SnPb5SiC (space group I-4) was studied in PBEsol (remark: doubtful: the cell and its end members may not have kept one structure), where its mixing energy relative to SnPb5Si2 and SnPb5C2 in the I-4 structure equals 8.222 meV atom⁻¹.